Calculated properties

Within rev-vdW-DF2, Ru(dmbd)(CO)3(ads) → Ru(CO)3(ads) + dmbd(ads) on Ru(0001) bearing 7.5 CO per square nanometre (1.59 nm² cell, dmbd: 2,3-dimethylbutadiene) (remark: DFT didn't follow the whole path; an earlier saddle may be higher) is found to have a Ru-C distance in the transition state (breaking bond) of 2.84 Å, a magnitude of the transition state's imaginary frequency (rigid slab) of 162 cm-1, a net Bader charge on the adsorbate in the transition state of -1.09 e and a zero-point correction to the forward barrier of -0.10 eV.